Calculated properties

Calculations on Sr3HfTiO7 (space group I4mm) (ε_biax = -2.4% in the (001) plane) with PBE0 yield a theoretical band gap of 4.23 eV.
Calculations on ScBa2NbO6 (space group P4/mmm) (ε_biax = +1.5% in the (001) plane) with B3LYP+D3(BJ)-ATM yield a theoretical band gap of 2.09 eV.